Calculated properties

When orthorhombic MnFe2 (Fmmm) (strained +4.5% in shear between [001] and [100]) is calculated with LAK, the computed band gap is 0.0 eV.
When Cs2AgYCl6 (P4/mmm) is calculated with PET-MAD-S 1.6 (machine-learned potential) (remark: without LO-TO splitting), the top zone-centre optical mode is 292 cm-1.
We ran DFT-LDA on an atomically thin sheet of SnSe (remark: doubtful) and found that its electron affinity is 3.6 eV.
We ran DFT (PBE) on rutile GeO2 (P42/mnm) and found that its computed band gap is 1.5 eV. In experiments on it, the optical gap is 5.35 eV (rutile, direct-allowed transition).
When monoclinic ordered ScSbS1.5Te1.5 (Cm) is calculated with PET-OMat-S+D3(BJ) (machine-learned potential) (remark: without LO-TO splitting), the top zone-centre optical mode is 297 cm-1.
We ran r2SCAN meta-GGA on trigonal Ga3N2P (P3m1) and found that its lattice parameter a is 3.400 Å, its lattice parameter c is 16.88 Å, its volumetric mass density is 5.271 g/cm³, its mean nearest-neighbor separation is 2.027 Å, its minimum distance from N to its nearest neighbors is 1.946 Å and its longest center-to-vertex distance in the N coordination polyhedron is 2.049 Å.
We ran MEAM (force field) on one-dimensional long-period superstructure PdCu3 (P4/mmm) (strained +3.6% in shear between [001] and [100]) and found that its total energy per atom referenced to zero strain is 3.932 meV per atom and its shear stress σ_s is 2.922 GPa.
We ran PBE+D3(BJ) on trigonal ordered GaTe0.25Se0.5S0.25 (P3m1) (P3m1 configuration, 25% heteroatomic pairs) and found that its computed band gap is 0.4 eV.
When cubic MgAg6Cl8 (Fm-3m) ((110) in-plane biaxial strain of -1.6%) is calculated with PET-OMAD-S (machine-learned potential), the total energy per atom referenced to zero strain is 1.440 meV per atom and the avg. in-plane stress (+ = tension) is -0.656 GPa.
When hexagonal MoN (P63/mmc) ((0001) in-plane biaxial strain of +1%) is calculated with MACE-MPA-0 (machine-learned potential), the lowest zone-center optical phonon frequency (negative if imaginary) is 101.5 cm-1.
We ran optB88-vdW on a sheet of Mo2SeTe3 (remark: doubtful) and found that its ionization potential (IP) is 5.0 eV.
When monoclinic Zr2TiN3 (P2/m) is calculated with DFT (PBEsol), the atomic volume is 11 Å³ per atom.
We ran DFT (PBEsol) on orthorhombic ordered Cd0.75Zn0.25Se (Pmc21) and found that its atomic volume is 27 Å³ per atom.
We ran PW91 on tetragonal SrRuO3 (I4/mcm) ([110] axis strained uniaxially by +3%) and found that its magnetic moment is 0.4 μB per atom. Experiment gives unstrained SrRuO3 (orthorhombic) a saturation moment per atom of 0.28 μB (low temperature).
We ran r2SCAN meta-GGA on monoclinic Ge2SiN4 (Cc) ([010] axis strained uniaxially by -2%) and found that its static dielectric constant is 10.
We ran DFT (PBEsol) on monoclinic CuCrHfSe4 (P2/m) (uniaxially strained by +2% along [001], zero transverse strain) and found that its magnetic moment is 0.4 μB per atom.